Within r²SCAN, Mg₂SnSSe₂ (I4mm) (remark: doubtful: the gap is so narrow that the bands may be crossed or inverted) is found to have a calculated min. direct gap of 0.071 eV.